Calculated properties

B33 NiZr [No. 63], (010) surface plane | r2SCAN (remark: on (010), N next to Zr, H to Ni and Zr) | r2SCAN activation energy for dissociation of adsorbed NH<sub>3</sub>: 0.67 eV | r2SCAN energy of NH<sub>3</sub> fragments coadsorbed on neighboring sites: -2.28 eV | r2SCAN saddle-point energy for NH<sub>3</sub> dissociation: -0.359 eV
orthorhombic Hg<sub>5</sub>Gd<sub>3</sub> [No. 63], (111) surface plane | r2SCAN (remark: on (111), N next to Gd, H to Gd and Hg) | r2SCAN activation energy for dissociation of adsorbed NH<sub>3</sub>: 1.05 eV | r2SCAN saddle-point energy for NH<sub>3</sub> dissociation: -0.042 eV